- monoclinic HfO2 in P21/c, vacancy of O, on the O site with 4 Hf neighbours at a mean 2.20 Å, net spin 1 μB at charge -1 and 2 μB at charge -2: HISS (remark: the spin is unsure; the host also self-traps holes; such values missed their lab check) vertical emission energy for radiative hole capture at charge state -2 5.63 eV